Computed values

r²SCAN predicts that GdY3O6 in C2, no. 5 (at 600 K) has a frequency below which phonons contribute 50% of κ_L in 100 nm grains of 63 1/cm and a frequency below which phonons contribute 90% of κ_L in 100 nm grains of 139 1/cm.
r²SCAN predicts that Ca3Ga2P4 in C2/c, no. 15 (at 300 K) has a frequency below which phonons contribute 50% of κ_L in 100 nm grains of 58 1/cm and a frequency below which phonons contribute 90% of κ_L in 100 nm grains of 196 1/cm.
r²SCAN gives Ba2TiOF6 in Cc (at 300 K) a frequency below which phonons contribute 50% of κ_L in 100 nm grains of 50 1/cm and a frequency below which phonons contribute 90% of κ_L in 100 nm grains of 728 1/cm.
r²SCAN gives AuGaO2 in P6_3/mmc, no. 194 (at 600 K) a frequency below which phonons contribute 50% of κ_L in 100 nm grains of 100 1/cm and a frequency below which phonons contribute 90% of κ_L in 100 nm grains of 271 1/cm.